{"compound": "N2H4* → 2 NH2* on F-precovered Ir(211) (12.8 F/nm²)", "system": "simulation cell of 1.09 nm² in the surface plane", "method": "r²SCAN+rVV10//rev-vdW-DF2", "remark": "the same calculation in rev-vdW-DF2 missed its lab check on clean surfaces' barriers; the layer rearranges into a higher form than its reference, and a lower one may exist", "intrinsic activation energy of the surface step, from the adsorbed reactant [eV]": 1.55, "activation energy of the reverse reaction from the separately adsorbed products [eV]": 2.00, "difference in gas-referenced transition-state energy between the covered and clean surfaces (covered − clean) [eV]": -0.12}
{"compound": "the reaction SiHCl3* → SiCl3* + H* on Si-terminated NbSi2(10-12) precovered with 7.8 CH3 per nm²", "system": "1.53 nm² cell", "method": "RPBE//rev-vdW-DF2", "remark": "the surface itself rearranges; the layer rearranges into a higher form than its reference, and a lower one may exist; may include a further rebuilding of the surface; the saddle is mainly another motion than the bond's breaking; the reactant is unbound in this method, so this means little", "intrinsic activation energy of the surface step, from the adsorbed reactant [eV]": 1.96}
{"compound": "surface reaction COOH_ads → CO2_ads + H_ads on Rh(211) with 5.6 × 10¹⁴ cm⁻² of preadsorbed CO", "system": "simulation cell of 1.07 nm² in the surface plane", "method": "RPBE//rev-vdW-DF2", "remark": "the barrier may be too high, as the path starts above the reactants' lowest state", "intrinsic activation energy of the surface step, from the adsorbed reactant [eV]": 1.14, "activation energy of the reverse reaction from the separately adsorbed products [eV]": 1.43}
{"compound": "Cl-transfer step from adsorbed Al(CH3)3Cl to the Ni(111) surface, Al(CH3)3Cl* → Al(CH3)3* + Cl*", "method": "rev-vdW-DF2", "remark": "this method missed its lab check; a bond is so stretched that an adsorbate may be little more than its pieces; further bonds break past the saddle", "intrinsic activation energy of the surface step, from the adsorbed reactant [eV]": 0.15}
{"compound": "reaction Hf(CH3O)(MeCp)2(CH3)(NH2)* → Hf(CH3O)(MeCp)2(CH3)(NH)* + H* on Hf/N-terminated HfN(100)", "method": "r²SCAN+rVV10//rev-vdW-DF2", "remark": "the same calculation in rev-vdW-DF2 missed its lab check; DFT didn't follow the whole path", "intrinsic activation energy of the surface step, from the adsorbed reactant [eV]": 1.15}
{"compound": "reaction Ru(dmbd)(CO)3* → Ru(dmbd)(CO)2* + CO* on Al-terminated RuAl(100) precovered with 22.3 Ru per nm²", "system": "1.61 nm² cell, dmbd: 2,3-dimethylbutadiene", "method": "rev-vdW-DF2", "remark": "this method missed its lab check on clean surfaces' barriers; an adsorbed state may be short-lived; it may split as it lands; the search may have missed a lower arrangement of the layer", "intrinsic activation energy of the surface step, from the adsorbed reactant [eV]": 0.19}
{"compound": "reaction Al(CH3)* → Al* + CH3* on Al/Ni-terminated NiAl(110) precovered with 5.3 Al(CH3) per nm²", "system": "simulation cell of 0.94 nm² in the surface plane", "method": "RPBE//rev-vdW-DF2", "intrinsic activation energy of the surface step, from the adsorbed reactant [eV]": 2.11, "activation energy of the reverse reaction from the separately adsorbed products [eV]": 0.58, "difference in gas-referenced transition-state energy between the covered and clean surfaces (covered − clean) [eV]": 0.53}
{"compound": "*SiH4 → *SiH3 + *H on the Si/Ti-terminated Ti5Si3(0001) facet", "method": "RPBE//rev-vdW-DF2", "remark": "the program warned about an electronic state; it probably has a faster way to split", "intrinsic activation energy of the surface step, from the adsorbed reactant [eV]": 0.48, "transition-state energy relative to the gas-phase reactant [eV]": -1.18}
{"compound": "SiH2I2* dissociation to SiH2I* + I* over Si-precovered, Si-terminated Mo3Si(110) (8.9 adatoms/nm²)", "system": "simulation cell of 1.35 nm² in the surface plane", "method": "RPBE//rev-vdW-DF2", "remark": "DFT didn't follow the whole path; the reactant is unbound in this method, so this means little", "intrinsic activation energy of the surface step, from the adsorbed reactant [eV]": 0.61}
{"compound": "dissociation of adsorbed Al(C2H5)2(CH3O) into adsorbed Al(C2H5)2 and CH3O on the Al-terminated (110) surface of D0₂₃ ZrAl3", "method": "RPBE//rev-vdW-DF2", "remark": "a reactant or product has no intact minimum", "intrinsic activation energy of the surface step, from the adsorbed reactant [eV]": 0.53, "transition-state energy relative to the gas-phase reactant [eV]": -0.32}
{"compound": "surface reaction RuOF4_ads → RuOF3_ads + F_ads on Ru(0001) with 5.9 × 10¹⁴ cm⁻² of preadsorbed CH3", "system": "simulation cell of 1.02 nm² in the surface plane", "method": "optB88-vdW//rev-vdW-DF2", "remark": "the same calculation in rev-vdW-DF2 missed its lab check on clean surfaces' barriers; the saddle has no imaginary mode on a rigid slab", "intrinsic activation energy of the surface step, from the adsorbed reactant [eV]": 0.38, "difference in gas-referenced transition-state energy between the covered and clean surfaces (covered − clean) [eV]": 0.17}
{"compound": "Si3H8* → SiH3SiHSiH3* + H* step on Si-terminated NiSi2(111) at a CH2CHCH2 precoverage of 5.2 nm⁻²", "system": "simulation cell of 1.15 nm² in the surface plane", "method": "optB88-vdW//rev-vdW-DF2", "remark": "the same calculation in rev-vdW-DF2 missed its lab check on clean surfaces' barriers; the surface itself rearranges; the layer has a lower arrangement that the search missed; the layer rearranges into a lower form than its reference; the search may have missed a lower arrangement of the layer; the barrier may be too low, as DFT didn't follow the whole path", "intrinsic activation energy of the surface step, from the adsorbed reactant [eV]": 1.56, "activation energy of the reverse reaction from the separately adsorbed products [eV]": 1.14}
{"compound": "N2H4* dissociation to NH2NH* + H* on (CH3)3CN/Mo(321) with 3.0 (CH3)3CN species/nm²", "system": "slab area 1.67 × 10⁻¹⁴ cm² per cell", "method": "rev-vdW-DF2", "remark": "this method missed its lab check on clean surfaces' barriers; the layer has a lower arrangement that the search missed; the search may have missed a lower arrangement of the layer", "intrinsic activation energy of the surface step, from the adsorbed reactant [eV]": 0.57}
{"compound": "decomposition SiH3N(CH3)2* → N(CH3)2* + SiH3* on MoSi2(110) (tetragonal, Mo/Si-terminated)", "method": "rev-vdW-DF2", "remark": "this method missed its lab check", "intrinsic activation energy of the surface step, from the adsorbed reactant [eV]": 0.74, "transition-state energy relative to the gas-phase reactant [eV]": -1.06}
{"compound": "the reaction SiH3CH3* → SiH2CH3* + H* on Si-terminated C54-TiSi2(111) precovered with 8.8 Br per nm²", "system": "1.36 nm² cell", "method": "RPBE//rev-vdW-DF2", "remark": "the surface itself rearranges; an adsorbed state may be short-lived; the layer has a lower arrangement that the search missed; the search may have missed a lower arrangement of the layer; may include a further rebuilding of the surface; the layer is metastable; the reactant is unbound in this method, so this means little", "intrinsic activation energy of the surface step, from the adsorbed reactant [eV]": 1.69}
{"compound": "the reaction Mo(NH2)(CO)4* → Mo(NH2)(CO)3* + CO* on Mo/N-terminated β-Mo2N(001)", "method": "optB88-vdW//rev-vdW-DF2", "remark": "the same calculation in rev-vdW-DF2 missed its lab check; a ligand is bound by another atom than usual; the barrier may be far too high, as the path may not begin at the reactant's lowest pose", "intrinsic activation energy of the surface step, from the adsorbed reactant [eV]": 0.50}